ruthenium monosilicide (Pm-3m, #221), vacancy-mediated migration of Ni, on Ru's site, paired with a vacancy of Ru; optB86b-vdW on r2SCAN geometries (remark: the same calculation in r2SCAN missed its lab check; an upper bound); activation energy of diffusion at a fixed vacancy concentration 3.18 eV
HfC (Fm-3m), Cd migration by the vacancy mechanism, on Hf's site, paired with a vacancy of Hf; RPBE on r2SCAN geometries (remark: the same calculation in r2SCAN missed its lab check; a lower resting form isn't counted; a lower path may be missing); activation energy of diffusion at a fixed vacancy concentration 1.66 eV
oxygen interstitial close to the amorphous ZrO2/amorphous Al2O3 interface, 5.3 Å into the amorphous ZrO2 from interface 1, bonded to 3 Zr at charge +2, bonded to 3 Zr at charge -2; HSE06 (remark: one site in one model; the defect moves or rebonds away from this site; its depth differs with its charge); net spin moment (charge state +2) 2 μB; length of the O atom's shortest bond, to Zr (charge state +2) 2.070 Å; intrinsic atomic orbital (IAO) charge of the O atom (charge state +2) -0.76 e; largest Hirshfeld spin of one atom, on O (charge state +2) 1.01 μB
elementary step SiH4* → SiH3* + H* on the Si termination of CoSi2(111) at 5.4 nm⁻² Co precoverage, 1.12 nm² cell; optB88-vdW//rev-vdW-DF2 (remark: the same calculation in rev-vdW-DF2 missed its lab check on clean surfaces' barriers; an adsorbed state may be short-lived; it may split as it lands; no saddle was found on the path); energy of the proposed path's top above the adsorbed reactant 0.13 eV
single W adatom on Al(111) with Mg in a quarter of its top layer; r2SCAN+rVV10 (remark: the adatom is metastable, as it's lower once it enters or rearranges the surface; functionals disagree on its spin; the added element's arrangement is assumed); energy change on exchange with a surface atom -3.090 eV
sinoite (disilicon dinitride oxide), C-C pair (C_N–C_N), charge +2, atom: C with 1 C at 1.42 Å and 3 Si at 1.88 to 1.94 Å, part of the defect; r2SCAN; Bader charge of C (ground state) -1.60 e
amorphous indium gallium zinc oxide with an atomic ratio of In:Ga:Zn = 4:1:1, O atom (bonded to 4 In; 2.82 Å from the defect) at interstitial H (charge -1; as a hydroxyl; nearest metals Zn at 2.5 Å, In at 2.5 Å, In at 2.7 Å, In at 2.8 Å and In at 3.0 Å); LAK on r2SCAN geometries (remark: such values missed their lab check; a learned potential made the glass; metals trap two of the electrons, and in HSE06 such forms are almost never as stable as charge +1; includes a lasting rearrangement of the glass); quadrupole coupling C_Q of ¹⁷O 4.23 MHz
zinc-blende gallium monoarsenide, Au dopant on a Ga site, charge 0, spin 1, about C3v symmetry, nucleus: Ga with 4 As at 2.45 to 2.47 Å, 3.99 Å from the atom with the most spin, mean of 6 alike; DD-PBE0 on HSE06 geometries (remark: the ground state is unsure; sensitive to the k-mesh; the isotropic part lacks core polarization); isotropic ⁶⁹Ga hyperfine coupling a -3.09 MHz; axial ⁶⁹Ga hyperfine coupling b (A∥ = a + 2b) 2.68 MHz
OsAl (Pm-3m), Ti on Al's site; RPBE on r2SCAN geometries (remark: not checked against measurements); solution energy (against bulk Ti and bulk Al) -0.85 eV
indium zinc oxide (amorphous, 1 In per 5 Zn), In atom (bonded to 5 O; 3.11 Å from the defect) at interstitial H (charge +1; as a hydroxyl; nearest metals Zn at 2.4 Å, Zn at 2.5 Å, Zn at 2.5 Å, Zn at 2.6 Å and Zn at 2.6 Å); r2SCAN (remark: such values missed their lab check, which had only other elements; a learned potential made the glass; includes a lasting rearrangement of the glass); quadrupole coupling C_Q of ¹¹⁵In -118 MHz; field-gradient asymmetry η 0.22
otherwise H-covered Si(001)-2×1 with rebonded SB steps, reaction B2H6(g) → BH3* + BH3(g) (dissociative adsorption) at two neighbouring rebonded atoms at a step's foot (bare Ge and bare Ge), 4.73 nm² cell; RPBE//r2SCAN+rVV10 (remark: not checked against measurements); adsorption energy before reaction (negative if bound) 0.11 eV; reaction energy (from the separated reactants to the separated products) 0.87 eV
clean NiSi(010) slab (Miller indices referred to the Pnma cell with b shortest), C atom (bonded to 3 H and N; C-N 1.45 Å; one of 8 alike) of intact adsorbed Ta(NMe2)5, coverage 0.44 per nm²; RPBE ΔSCF on r2SCAN+rVV10 geometries (remark: its lab check passed, but had no case like this; the thin slab distorts; the surface is metastable, as it has a lower form; at best metastable, as a reacted form is lower; the hole is probably overscreened in this small cell; a charge-transfer final state, so the main line may lie higher); core-level C 1s binding energy (from the Fermi level, calibrated to one measured line) 286.77 eV
isolated Hf adatom at the B-type step (triangular microfacet) on Pd(111); r2SCAN+rVV10 (remark: the adatom is metastable, as it's lower once it enters or rearranges the surface; the slab's magnetism may be an artefact); energy at the step's foot relative to the terrace -1.434 eV
protolytic elimination of HF from TiCl3F + HCl to form TiCl4 in the gas phase; ωB97X-D3(BJ); Ti-F distance (reacting bond in the first reactant) 1.73 Å; Ti-F Mayer bond order (reacting bond in the first reactant) 1.03; Hirshfeld charge on the Ti in the first reactant 0.52 e; H-Cl distance (reacting bond in the second reactant) 1.28 Å; H-Cl Mayer bond order (reacting bond in the second reactant) 0.99
gallium zinc oxide (amorphous, 1 Ga per 5 Zn), Ga atom (neighbours O at 1.84, 1.94, 1.95, 1.99 and 2.11 Å; nearest metal Zn at 2.90 Å), defect-free, quenched sample 3; r2SCAN (remark: not checked against measurements; a learned potential made the glass); initial-state Ga 1s binding-energy shift (relative to its element's mean in the defect-free film) 0.15 eV
amorphous indium gallium zinc oxide with an atomic ratio of In:Ga:Zn = 3:1:1, O atom (bonded to 3 In at 2.07 to 2.10 Å), defect-free, quenched sample 5; r2SCAN with semicore states (remark: such values missed their lab check; a learned potential made the glass); quadrupole coupling C_Q of ¹⁷O 3.90 MHz
elementary step H2O* ⟶ OH* + H* on a Ru(10-15) surface precovered with trimethylenemethane, C(CH2)3, at 2.2 nm⁻², 1.35 nm² cell, tmm: trimethylenemethane; rev-vdW-DF2 (remark: the layer has a lower arrangement that the search missed; counts from the reactant's rearranged layer; the search may have missed a lower arrangement of the layer); O-H distance in the transition state (breaking bond) 1.44 Å; magnitude of the transition state's imaginary frequency (rigid slab) 1174 cm-1; net Bader charge on the adsorbate in the transition state -0.38 e; zero-point correction to the forward barrier -0.22 eV
indium zinc oxide (amorphous, 2 In per 1 Zn), O atom (bonded to 3 In and 1 Zn; 3.26 Å from the defect) at interstitial H (charge +1; as a hydroxyl; nearest metals Zn at 2.4 Å, In at 2.8 Å, In at 2.8 Å, In at 2.9 Å and In at 3.2 Å); HSE06 on r2SCAN geometries (remark: such values missed their lab check; a learned potential made the glass); quadrupole coupling C_Q of ¹⁷O -3.41 MHz
SiH3I* → SiH2I* + H* on Si-terminated HfSi(210) (b < c < a); RPBE//rev-vdW-DF2 (remark: not checked against measurements); reaction energy (each species adsorbed separately) 0.07 eV
reaction Cu(hfac)(vtms)(g) + 3/2 (CH3)3CNH2(g) → Cu(s) + 1/2 Hhfac(g) + vtms(g) + 3/2 CH3C(CH2)CH3(g) + 3/2 HCN(g) + CO(g) + 3 HF(g), Hhfac: hexafluoroacetylacetone (enol), hfac: hexafluoroacetylacetonate, vtms: vinyltrimethylsilane, SiC5H12; ωB97M-V with measured sublimation enthalpies (remark: this method missed its lab check); reaction enthalpy at 298 K 2.76 eV
θ-aluminium oxide, N-N pair (N_O–N_O), charge +1, spin 1/2, on the O site with 3 Al at a mean 1.79 Å and the O site with 3 Al at a mean 1.79 Å, about C2h symmetry, nucleus: O with 4 Al at 1.76 to 2.00 Å, 2.61 Å from the atom with the most spin, mean of 4 alike; r2SCAN on HSE06 geometries (remark: this charge is never the stable one); quadrupole coupling eQVzz/h of ¹⁷O 1.26 MHz; net spin on the atom (in its Voronoi cell) 0.002 electrons
N at the coincidence-site interface joining Mo(001) to TiN(001), one solute atom per 0.79 nm², matched at 8:9 surface cells, rotated by 45°, TiN strained by -0.7% and -0.7%; PBEsol (remark: the same calculation in r2SCAN missed its lab check; an idealized interface, with no sites tried inside the TiN); Rice-Wang change in the work of separation per solute atom (negative if embrittling) (solute on the Mo fracture surface) -1.57 eV
Zn2SnO4 (P4122) doped with 1.5×10^21 cm^-3 Ti on Zn sites (6.25% substitution), periodic array of neutral dopants, site beside 6 O, at the undoped r2SCAN lattice, site symmetry 2, no spin-orbit coupling; HSE06 on r2SCAN geometries (remark: not checked against measurements; unreliable, as the coarse k-mesh may polarize the carriers falsely); magnetic moment per dopant 1.01 μB; magnetic moment on Ti 0.88 μB; magnetic moment on Ti's neighbors -0.02 μB
ordered Ga0.125Al0.875N (Cm, #8), Sc dopant on an Al site, an ordered alloy, on the 2a site with 4 N neighbours at a mean 1.90 Å; r2SCAN; distance from the Sc atom to its nearest neighbour, N (charge +1) 2.02 Å; displacement of the Sc atom from the lattice site (charge +1) 0.11 Å; distance from the Sc atom to its nearest neighbour, N (charge 0) 2.05 Å; displacement of the Sc atom from the lattice site (charge 0) 0.06 Å